| Crystal | Space group | System | experiment | Functional | Result |
|---|---|---|---|---|---|
| Re2RuPtSi2 | Pmn21 | neutral H interstitial, 24-atom cell, from the pure elements | - | GGA-PBEsol | defect formation energy 0.64 eV |
| magnesium aluminate spinel | - | - | formation enthalpy = -2299.9 kJ/mol, or -3.4053 eV/atom (spinel) | GGA-PBEsol | enthalpy of formation -3.10 eV per atom |
| GaBNP | P$\bar{6}$m2 | oxygen substitutional on nitrogen ($\mathrm{O_{N}}$), 25% O doping | - | PBE+D3(BJ) | calculated occupied-unoccupied gap 0.000 eV |
| NbLi$_3$S$_4$ | P$\bar{4}$3m | - | - | HSE06 hybrid DFT | calculated max. energy gap near E$_F$ 3.796 eV; calculated occupied-unoccupied gap 3.796 eV |